Calculated properties

According to r²SCAN, TiZr2HfO8 (space group P2) has a unit-cell edge length a of 5.578 Å, a unit-cell parameter b of 5.587 Å, a unit cell dimension c of 5.892 Å, a ρ of 5.501 g/cm^3, a mean nearest-neighbor separation of 2.007 Å and a conventional-cell β of 118.1 degrees.